{"formula": "4H-silicon carbide", "case": "complex of a vanadium atom occupying a silicon lattice site and the carbon vacancy, 4H polytype, charge +1, spin 1, on the hexagonal site of C and the hexagonal site of Si, about C3v symmetry, nucleus: Si with 4 C at 1.86 to 1.90 Å, 3.09 Å from the atom with the most spin, mean of 6 alike", "xc": "DFT-HSE06", "remark": "the isotropic part lacks core polarization", "isotropic part of the ²⁹Si hyperfine tensor [MHz]": -12.3, "A_dip(²⁹Si) (A∥ = A_iso + 2A_dip) [MHz]": -0.65}